Simulation summary

r2SCAN+rVV10 run on CrGaF4 in C2/c, Pb substituting for Ga, 1 in 6 finished: total magnetization of the cell = 19 μB, maximum local spin moment = 2.717 μB
PBEsol run on (112̄0) CoNi surface in P6̄m2, 6.1 Å thick film finished: WF = 4.5 eV
PBEsol run on Ca₆SeTe₅ in C2/m finished: formation enthalpy = -1.7 eV atom⁻¹
r2SCAN run on La₅GaTe₈ in I4̄, Ca_La (site 2 of 2), sublattice concentration 1/10 finished: unit-cell edge length a = 9.687 Å, c = 9.781 Å, mean dopant–neighbour distance over the 8 closest atoms = 3.393 Å, relative change in mean atomic volume = -0.144 %